When tetragonal ordered Rb2Al0.5In2.5 in I4mm is calculated with MACE-MPA-0 (machine-learned potential) (remark: doubtful: the cell and its end members may not have kept one structure), the energy of mixing ΔE_mix (reference states: Rb2In3 and Rb2Al3, both in space group I4/mmm) is 20.87 meV/atom.